DFT results

transition structure of aqueous-phase Y-O bond cleavage in YCl2(H2O)-OY(OH)2(H2O), a cluster representing Y2O3, by OH⁻, 3 further explicit waters, etchant at 1 mol/L, hydrolysis; at this point: Y-O breaks / ωB97M-V/SMD//B3LYP-D4 / Y-O WBO (bond to leaving group): 0.08